compound, symmetry, theory, E_form [eV atom⁻¹]
ordered TeBr0.5Cl0.5, C2/m, r2SCAN+D4, -0.36
CoPtRh2O6, R3, r2SCAN+U, -0.95
KOsWO6, Imma, r2SCAN+rVV10, -1.88
Cs2SiCl6, Fm-3m, r2SCAN+rVV10, -1.89
Hf3Cd2Tl2S9, C2/m, r2SCAN+rVV10, -1.25
Ga8MnSc2, P4/mmm, r²SCAN, -0.41
Be4NaN3, P4/mmm, r²SCAN, -0.97
In2AuEu, Cmcm, r²SCAN, -0.65
Cr3Ag2Cs2O11, P1, r2SCAN+U, -1.58
CuCsTe, P6_3/mmc, HSE06, -0.74
Na2ZnH4, P-421c, r²SCAN, -0.22
Lu2Te3, Fddd, r²SCAN, -1.56
CrCoBr4, P2_12_12, r2SCAN+U+rVV10, -0.77
PdI2Br, Cc, r2SCAN+rVV10, -0.26
CsPdF3, Pm-3m, r²SCAN, -2.07
FeLi2F4, C2, r2SCAN+U, -2.86
Rh3Y2Ge, R-3m, r²SCAN, -0.93
Pb5Mg, I4/m, r²SCAN, 0.12
Hf2BiRbO6, Pmc2_1, r²SCAN, -2.87
YCeS2, R-3m, PBE, -2.06
CdCs2Se2, Ibam, r2SCAN+rVV10, -1.23
TlGaS2O8, P321, r²SCAN, -1.53
ReRuO4, I4_1md, r²SCAN, -1.39
HgCs2GeF6, Fm-3m, r²SCAN, -2.64